DFT results

With r2SCAN, we obtain for near-interface regular oxygen atom, a-Al<sub>2</sub>O<sub>3</sub> on a-InGaZn<sub>4</sub>O<sub>7</sub> (0.2 Å into the amorphous InGaZn4O7 from interface 2, total charge +1, reaction: O-H → H on another O, sought towards the channel's middle) (remark: one path at one site in one model; only H's modes are counted, with one too many at the saddle; not checked against measurements) a ZPE(TS) − ZPE(initial state), H isotope of -0.012 eV, a ZPE correction to E<sub>a</sub>,fwd with D in place of H of -0.008 eV, a zero-point contribution to the barrier of the back reaction with hydrogen of -0.019 eV, a zero-point energy correction to the reverse barrier for deuterium of -0.014 eV, a ΔE<sub>ZPE</sub> (reaction, H) of 0.008 eV and a ZPE correction to the reaction energy (D) of 0.006 eV.

Calculations on a Si-centred dangling bond with mixed Si₂Ge back-bonding in HfO<sub>2</sub>/SiO<sub>2</sub>/Si<sub>0.75</sub>Ge<sub>0.25</sub>(001) strained to Si (0.4 Å into the Si0.75Ge0.25 from interface 1, the upper (001) face of Si0.75Ge0.25 against SiO2, total charge 0, reaction: Si-H → bare Si + H on a nearby anion) with r2SCAN (remark: one path at one site in one model; only H's modes are counted; the same calculation in HSE06 missed its lab check) yield a ZPE(TS) − ZPE(initial state), H isotope of -0.072 eV, a ZPE correction to E<sub>a</sub>,fwd with D in place of H of -0.051 eV, a zero-point contribution to the barrier of the back reaction with hydrogen of -0.177 eV, a zero-point energy correction to the reverse barrier for deuterium of -0.125 eV, a ΔE<sub>ZPE</sub> (reaction, H) of 0.105 eV and a ZPE correction to the reaction energy (D) of 0.074 eV.

Calculations on a Si dangling bond (backed by two Si and one Ge, a centre of the Pb family) near the interface of SiO<sub>2</sub> on pseudomorphic Si<sub>0.75</sub>Ge<sub>0.25</sub>(001) with the in-plane lattice constant of Si (0.9 Å into the Si0.75Ge0.25 from interface 1, total charge 0, reaction: Si• + H2 → Si-H + H) with r2SCAN (remark: one path at one site in one model; the released atom ends up bonded, not free; only H's modes are counted; the same calculation in HSE06 missed its lab check) yield a ZPE(TS) − ZPE(initial state), H isotope of -0.146 eV, a ZPE correction to E<sub>a</sub>,fwd with D in place of H of -0.103 eV, a zero-point contribution to the barrier of the back reaction with hydrogen of -0.214 eV, a zero-point energy correction to the reverse barrier for deuterium of -0.152 eV, a ΔE<sub>ZPE</sub> (reaction, H) of 0.068 eV and a ZPE correction to the reaction energy (D) of 0.048 eV.

With r2SCAN, we obtain for an O monovacancy close to the am-Al<sub>2</sub>O<sub>3</sub>/beta-Ga<sub>2</sub>O<sub>3</sub>(-201) heterointerface (3.1 Å into the amorphous Al2O3 from interface 1, total charge 0, reaction: the O vacancy + H2 → 2 H on its cations) (remark: one path at one site in one model; more than one step, with one saddle converged; only H's modes are counted, with one too many at the saddle; not checked against measurements) a ZPE(TS) − ZPE(initial state), H isotope of -0.136 eV, a ZPE correction to E<sub>a</sub>,fwd with D in place of H of -0.096 eV, a zero-point contribution to the barrier of the back reaction with hydrogen of -0.152 eV, a zero-point energy correction to the reverse barrier for deuterium of -0.108 eV, a ΔE<sub>ZPE</sub> (reaction, H) of 0.016 eV and a ZPE correction to the reaction energy (D) of 0.011 eV.

With r2SCAN, we obtain for a Ga dangling bond (backed by three N) near the interface of Si3N4 on the polar faces of Al0.25Ga0.75N (0.6 Å into the Al0.25Ga0.75N from interface 1, the metal face, (0001), of Al0.25Ga0.75N against Si3N4, total charge 0, reaction: Ga• + H2 → Ga-H + H) (remark: one path at one site in one model; the released atom ends up bonded, not free; an end point may not be fully relaxed; more than one step, with one saddle converged; the path dips below its start; only H's modes are counted; not checked against measurements) a ZPE(TS) − ZPE(initial state), H isotope of -0.172 eV, a ZPE correction to E<sub>a</sub>,fwd with D in place of H of -0.121 eV, a zero-point contribution to the barrier of the back reaction with hydrogen of -0.085 eV, a zero-point energy correction to the reverse barrier for deuterium of -0.060 eV, a ΔE<sub>ZPE</sub> (reaction, H) of -0.086 eV and a ZPE correction to the reaction energy (D) of -0.061 eV.

With r2SCAN, we obtain for a Si dangling bond backed by two C and one N near the nitrided SiO<sub>2</sub>/4H-SiC(11-20) interface (0.6 Å into the 4H-SiC from interface 1, total charge 0, reaction: Si• + H2O → Si-OH + H) (remark: one path at one site in one model; an end point may not be fully relaxed; more than one step, with one saddle converged; the path dips below its end; only H's modes are counted; not checked against measurements) a ZPE(TS) − ZPE(initial state), H isotope of -0.195 eV, a ZPE correction to E<sub>a</sub>,fwd with D in place of H of -0.138 eV, a zero-point contribution to the barrier of the back reaction with hydrogen of 0.017 eV, a zero-point energy correction to the reverse barrier for deuterium of 0.012 eV, a ΔE<sub>ZPE</sub> (reaction, H) of -0.211 eV and a ZPE correction to the reaction energy (D) of -0.150 eV.

With r2SCAN, we obtain for a Ga dangling bond with two As and one O back-bond near the Al<sub>2</sub>O<sub>3</sub>/Ga-terminated GaAs(001) interface (0.5 Å into the GaAs from interface 2, the lower cation-terminated (001) face of GaAs against Al2O3, total charge +1, reaction: Ga-H + H on an anion → bare Ga + H2) (remark: one path at one site in one model; only H's modes are counted; not checked against measurements) a ZPE(TS) − ZPE(initial state), H isotope of -0.135 eV, a ZPE correction to E<sub>a</sub>,fwd with D in place of H of -0.096 eV, a zero-point contribution to the barrier of the back reaction with hydrogen of -0.011 eV, a zero-point energy correction to the reverse barrier for deuterium of -0.008 eV, a ΔE<sub>ZPE</sub> (reaction, H) of -0.124 eV and a ZPE correction to the reaction energy (D) of -0.088 eV.

Calculations on near-interface regular oxygen atom, a-HfO<sub>2</sub> on a-InGaZn<sub>4</sub>O<sub>7</sub> (1.0 Å into the amorphous HfO2 from interface 1, total charge +1, reaction: O-H → H on another O, sought towards the channel's middle) with r2SCAN (remark: one path at one site in one model; only H's modes are counted, with one too many at the saddle; not checked against measurements) yield a ZPE(TS) − ZPE(initial state), H isotope of -0.101 eV, a ZPE correction to E<sub>a</sub>,fwd with D in place of H of -0.072 eV, a zero-point contribution to the barrier of the back reaction with hydrogen of -0.103 eV, a zero-point energy correction to the reverse barrier for deuterium of -0.073 eV, a ΔE<sub>ZPE</sub> (reaction, H) of 0.002 eV and a ZPE correction to the reaction energy (D) of 0.001 eV.

Calculations on O vacancy near the amorphous HfO<sub>2</sub>/amorphous InGa<sub>3</sub>Zn<sub>2</sub>O<sub>8</sub> interface (2.0 Å into the amorphous HfO2 from interface 1, total charge 0, reaction: the O vacancy + H2 → 2 H on its cations) with r2SCAN (remark: one path at one site in one model; only H's modes are counted, with one too many at the saddle; not checked against measurements) yield a ZPE(TS) − ZPE(initial state), H isotope of -0.129 eV, a ZPE correction to E<sub>a</sub>,fwd with D in place of H of -0.091 eV, a zero-point contribution to the barrier of the back reaction with hydrogen of -0.095 eV, a zero-point energy correction to the reverse barrier for deuterium of -0.067 eV, a ΔE<sub>ZPE</sub> (reaction, H) of -0.034 eV and a ZPE correction to the reaction energy (D) of -0.024 eV.

With r2SCAN, we obtain for a defect-free Si-O bonding site near the interface of an a-SiO<sub>2</sub> film on a-InGaZnO<sub>4</sub> (model 2) (0.8 Å into the amorphous SiO2 from interface 2, total charge 0, reaction: Si-O + H2 → Si-H + H-O) (remark: one path at one site in one model; more than one step, with one saddle converged; only H's modes are counted, with one too many at the saddle; not checked against measurements) a ZPE(TS) − ZPE(initial state), H isotope of 0.097 eV, a ZPE correction to E<sub>a</sub>,fwd with D in place of H of 0.069 eV, a zero-point contribution to the barrier of the back reaction with hydrogen of -0.046 eV, a zero-point energy correction to the reverse barrier for deuterium of -0.033 eV, a ΔE<sub>ZPE</sub> (reaction, H) of 0.143 eV and a ZPE correction to the reaction energy (D) of 0.101 eV.

Calculations on Si dangling bond with two Si and one O back bonds near the Si(001)/HfO<sub>2</sub> interface (0.4 Å into the Si from interface 1, the upper (001) face of Si against HfO2, total charge 0, reaction: Si• + HF → Si-F + H) with r2SCAN (remark: one path at one site in one model; the released atom ends up bonded, not free; an end point may not be fully relaxed; more than one step, with one saddle converged; the reactants have a lower arrangement; only H's modes are counted; not checked against measurements) yield a ZPE(TS) − ZPE(initial state), H isotope of -0.029 eV, a ZPE correction to E<sub>a</sub>,fwd with D in place of H of -0.020 eV, a zero-point contribution to the barrier of the back reaction with hydrogen of 0.074 eV, a zero-point energy correction to the reverse barrier for deuterium of 0.052 eV, a ΔE<sub>ZPE</sub> (reaction, H) of -0.102 eV and a ZPE correction to the reaction energy (D) of -0.072 eV.

Calculations on regular gallium-oxygen bond near the interface of amorphous Al<sub>2</sub>O<sub>3</sub> on amorphous InGaZnO<sub>4</sub> (2.3 Å into the amorphous InGaZnO4 from interface 1, total charge 0, reaction: among the atoms of Ga-O + HF, a step that breaks Ga-O and O-H and forms O-H) with r2SCAN (remark: one path at one site in one model; a more direct path may be much lower; only H's modes are counted; not checked against measurements) yield a ZPE(TS) − ZPE(initial state), H isotope of -0.066 eV, a ZPE correction to E<sub>a</sub>,fwd with D in place of H of -0.047 eV, a zero-point contribution to the barrier of the back reaction with hydrogen of -0.063 eV, a zero-point energy correction to the reverse barrier for deuterium of -0.045 eV, a ΔE<sub>ZPE</sub> (reaction, H) of -0.003 eV and a ZPE correction to the reaction energy (D) of -0.002 eV.

With r2SCAN, we obtain for a Si dangling bond (backed by three Si, a centre of the Pb family) near the interface of SiO2 on Si(001) (model 2) (1.1 Å into the Si from interface 1, total charge 0, reaction: Si• + H2 → Si-H + H) (remark: one path at one site in one model; the released atom ends up bonded, not free; only H's modes are counted; the same calculation in HSE06 missed its lab check) a ZPE(TS) − ZPE(initial state), H isotope of -0.103 eV, a ZPE correction to E<sub>a</sub>,fwd with D in place of H of -0.073 eV, a zero-point contribution to the barrier of the back reaction with hydrogen of -0.178 eV, a zero-point energy correction to the reverse barrier for deuterium of -0.126 eV, a ΔE<sub>ZPE</sub> (reaction, H) of 0.075 eV and a ZPE correction to the reaction energy (D) of 0.053 eV.

With r2SCAN, we obtain for O vacancy near the amorphous HfO<sub>2</sub>/amorphous In<sub>3</sub>GaZn<sub>2</sub>O<sub>8</sub> interface (2.0 Å into the amorphous HfO2 from interface 1, total charge +1, reaction: H in the O vacancy → the vacancy + H on a nearby anion) (remark: one path at one site in one model; may include a change elsewhere in the stack; the products have a lower arrangement; only H's modes are counted; not checked against measurements) a ZPE(TS) − ZPE(initial state), H isotope of -0.039 eV, a ZPE correction to E<sub>a</sub>,fwd with D in place of H of -0.028 eV, a zero-point contribution to the barrier of the back reaction with hydrogen of -0.168 eV, a zero-point energy correction to the reverse barrier for deuterium of -0.119 eV, a ΔE<sub>ZPE</sub> (reaction, H) of 0.128 eV and a ZPE correction to the reaction energy (D) of 0.091 eV.

Calculations on a near-interface Ge dangling bond with two Si and one Ge back-bonds at SiO<sub>2</sub> on strain-relaxed Si<sub>0.5</sub>Ge<sub>0.5</sub>(001) (0.9 Å into the Si0.5Ge0.5 from interface 1, total charge 0, reaction: Ge• + H2 → Ge-H + H) with r2SCAN (remark: one path at one site in one model; the released atom ends up bonded, not free; only H's modes are counted; the same calculation in HSE06 missed its lab check) yield a ZPE(TS) − ZPE(initial state), H isotope of -0.122 eV, a ZPE correction to E<sub>a</sub>,fwd with D in place of H of -0.087 eV, a zero-point contribution to the barrier of the back reaction with hydrogen of -0.191 eV, a zero-point energy correction to the reverse barrier for deuterium of -0.135 eV, a ΔE<sub>ZPE</sub> (reaction, H) of 0.069 eV and a ZPE correction to the reaction energy (D) of 0.048 eV.

With r2SCAN, we obtain for O vacancy near the amorphous HfO<sub>2</sub>/amorphous In<sub>2</sub>O<sub>3</sub> interface (6.5 Å into the amorphous In2O3 from interface 2, total charge +1, reaction: H in the O vacancy → the vacancy + H on a nearby anion) (remark: one path at one site in one model; only H's modes are counted; not checked against measurements) a ZPE(TS) − ZPE(initial state), H isotope of -0.051 eV, a ZPE correction to E<sub>a</sub>,fwd with D in place of H of -0.036 eV, a zero-point contribution to the barrier of the back reaction with hydrogen of -0.196 eV, a zero-point energy correction to the reverse barrier for deuterium of -0.139 eV, a ΔE<sub>ZPE</sub> (reaction, H) of 0.145 eV and a ZPE correction to the reaction energy (D) of 0.102 eV.

With r2SCAN, we obtain for O vacancy near the amorphous Al<sub>2</sub>O<sub>3</sub>/amorphous InGa<sub>3</sub>Zn<sub>2</sub>O<sub>8</sub> interface (5.1 Å into the amorphous Al2O3 from interface 2, total charge +1, reaction: H in the O vacancy → the vacancy + H on a nearby anion) (remark: one path at one site in one model; the products have a lower arrangement; only H's modes are counted; not checked against measurements) a ZPE(TS) − ZPE(initial state), H isotope of -0.086 eV, a ZPE correction to E<sub>a</sub>,fwd with D in place of H of -0.060 eV, a zero-point contribution to the barrier of the back reaction with hydrogen of -0.134 eV, a zero-point energy correction to the reverse barrier for deuterium of -0.095 eV, a ΔE<sub>ZPE</sub> (reaction, H) of 0.048 eV and a ZPE correction to the reaction energy (D) of 0.034 eV.

With r2SCAN, we obtain for AsGaIn≡As• near Al<sub>2</sub>O<sub>3</sub> on As-terminated In<sub>0.5</sub>Ga<sub>0.5</sub>As(001) (1.3 Å into the In0.5Ga0.5As from interface 1, the upper As-terminated (001) face of In0.5Ga0.5As against Al2O3, total charge 0, reaction: As• + H2 → As-H + H) (remark: one path at one site in one model; the released atom ends up bonded, not free; the reactants have a lower arrangement; the products have a lower arrangement; only H's modes are counted; not checked against measurements) a ZPE(TS) − ZPE(initial state), H isotope of -0.163 eV, a ZPE correction to E<sub>a</sub>,fwd with D in place of H of -0.116 eV, a zero-point contribution to the barrier of the back reaction with hydrogen of -0.149 eV, a zero-point energy correction to the reverse barrier for deuterium of -0.106 eV, a ΔE<sub>ZPE</sub> (reaction, H) of -0.014 eV and a ZPE correction to the reaction energy (D) of -0.010 eV.

Calculations on a regular Si-N bond near the interface of Si3N4 on the polar faces of GaN (1.1 Å into the amorphous Si3N4 from interface 2, the N face, (000-1), of GaN against Si3N4, total charge 0, reaction: Si-N + HF → Si-F + H-N) with r2SCAN (remark: one path at one site in one model; the bonds that change differ from those named; may include a change elsewhere in the stack; only H's modes are counted, with one too many at the saddle; not checked against measurements) yield a ZPE(TS) − ZPE(initial state), H isotope of 0.030 eV, a ZPE correction to E<sub>a</sub>,fwd with D in place of H of 0.021 eV, a zero-point contribution to the barrier of the back reaction with hydrogen of -0.016 eV, a zero-point energy correction to the reverse barrier for deuterium of -0.011 eV, a ΔE<sub>ZPE</sub> (reaction, H) of 0.045 eV and a ZPE correction to the reaction energy (D) of 0.032 eV.

Calculations on an O vacancy near the interface of amorphous HfO2 on amorphous InGaZnO4 (6.7 Å into the amorphous InGaZnO4 from interface 2, total charge 0, reaction: the O vacancy + H2 → 2 H on its cations) with r2SCAN (remark: one path at one site in one model; may include a change elsewhere in the stack; the reactants have a lower arrangement; the products have a lower arrangement; only H's modes are counted; not checked against measurements) yield a ZPE(TS) − ZPE(initial state), H isotope of -0.082 eV, a ZPE correction to E<sub>a</sub>,fwd with D in place of H of -0.058 eV, a zero-point contribution to the barrier of the back reaction with hydrogen of -0.093 eV, a zero-point energy correction to the reverse barrier for deuterium of -0.066 eV, a ΔE<sub>ZPE</sub> (reaction, H) of 0.011 eV and a ZPE correction to the reaction energy (D) of 0.008 eV.

With r2SCAN, we obtain for a regular O atom near the interface of HfO2/SiO2 on Si(001) (1.0 Å into the amorphous SiO2 from interface 1, the upper (001) face of Si against SiO2, total charge +1, reaction: H in a bond of the channel → H on the interface's O) (remark: one path at one site in one model; the reactants have a lower arrangement; only H's modes are counted; not checked against measurements) a ZPE(TS) − ZPE(initial state), H isotope of -0.100 eV, a ZPE correction to E<sub>a</sub>,fwd with D in place of H of -0.071 eV, a zero-point contribution to the barrier of the back reaction with hydrogen of -0.184 eV, a zero-point energy correction to the reverse barrier for deuterium of -0.130 eV, a ΔE<sub>ZPE</sub> (reaction, H) of 0.084 eV and a ZPE correction to the reaction energy (D) of 0.059 eV.

Calculations on a Si dangling bond (backed by two N and one O) near the interface of Si2N2O on Si(001) (3.5 Å into the amorphous Si2N2O from interface 1, total charge 0, reaction: Si-H + HF → Si-F + H2) with r2SCAN (remark: one path at one site in one model; the products have a lower arrangement; only H's modes are counted; not checked against measurements) yield a ZPE(TS) − ZPE(initial state), H isotope of -0.139 eV, a ZPE correction to E<sub>a</sub>,fwd with D in place of H of -0.098 eV, a zero-point contribution to the barrier of the back reaction with hydrogen of -0.043 eV, a zero-point energy correction to the reverse barrier for deuterium of -0.030 eV, a ΔE<sub>ZPE</sub> (reaction, H) of -0.096 eV and a ZPE correction to the reaction energy (D) of -0.068 eV.

Calculations on a vacant N site near the interface of SiO<sub>2</sub> on both polar faces of GaN (5.9 Å into the GaN from interface 2, the N face, (000-1), of GaN against SiO2, total charge +2, reaction: H in the N vacancy → the vacancy + H on a nearby anion) with r2SCAN (remark: one path at one site in one model; only H's modes are counted; not checked against measurements) yield a ZPE(TS) − ZPE(initial state), H isotope of 0.009 eV, a ZPE correction to E<sub>a</sub>,fwd with D in place of H of 0.006 eV, a zero-point contribution to the barrier of the back reaction with hydrogen of -0.152 eV, a zero-point energy correction to the reverse barrier for deuterium of -0.108 eV, a ΔE<sub>ZPE</sub> (reaction, H) of 0.161 eV and a ZPE correction to the reaction energy (D) of 0.114 eV.

With r2SCAN, we obtain for Si dangling bond with two Si and one O back bonds near the Si(001)/Al<sub>2</sub>O<sub>3</sub> interface (0.6 Å into the Si from interface 1, the upper (001) face of Si against Al2O3, total charge 0, reaction: Si• + HF → Si-F + H) (remark: one path at one site in one model; a route with other bond changes is lower; the released atom ends up bonded, not free; only H's modes are counted; not checked against measurements) a ZPE(TS) − ZPE(initial state), H isotope of -0.201 eV, a ZPE correction to E<sub>a</sub>,fwd with D in place of H of -0.142 eV, a zero-point contribution to the barrier of the back reaction with hydrogen of -0.109 eV, a zero-point energy correction to the reverse barrier for deuterium of -0.077 eV, a ΔE<sub>ZPE</sub> (reaction, H) of -0.092 eV and a ZPE correction to the reaction energy (D) of -0.065 eV.